First-principles data

PBEsol predicts that S substituting for N (next to 3 Si) in Ge3Si3N8 [P-6] (1 in 16) has a unit-cell edge length a of 8.090 Å, a lattice constant c of 3.013 Å, a mean dopant–neighbour distance over the 3 closest atoms of 2.140 Å and a ΔV/V (per-atom volumes) of 6.048 %.

r²SCAN predicts that a Ba atom occupying a K lattice site in K$_2$TaNbO$_6$ (potassium tantalum niobium oxide) [Fm-3m, No. 225] (1 of 8 replaced) has a unit-cell edge length a of 8.019 Å, a mean dopant–neighbour distance over the 12 closest atoms of 2.819 Å and a ΔV/V (per-atom volumes) of 1.008 %.